First-principles data

RPBE ΔSCF on r2SCAN+rVV10 geometries gives a surface Ru atom (bonded to 9 Ru, and to N and Hf of the adsorbate; 0.2 Å above the adsorbate-free surface's top heavy atom; one of 2 alike) beside intact adsorbed Hf(NEt2)4 on bare Ru(0001) (coverage 0.63 per nm²) (remark: its lab check passed, but had no case like this) a Ru 3d5/2 core-level binding energy (CLBE, Fermi-level reference, aligned to one measured peak) of 279.73 eV and a Ru 3d5/2 chemical shift referenced to the substrate's own Ru 3d5/2 line of -0.27 eV.

B3LYP-D4/C-PCM gives the second transition state in the aqueous oxidation of the Ge-Ge bond of Ge(OH)F2-GeH3 (a cluster model of germanium) by HO2⁻ (3 further explicit waters, etchant at 1 mol/L, multistep oxidation; at this point: Ge-O forms and O-O breaks) a Ge–Ge distance to the leaving group of 3.423 angstrom, an abs(ν$_{imag}$) of 470 cm^-1, a forming Ge–O bond distance of 2.141 angstrom and a bond angle between the attacking and departing groups of 29 deg.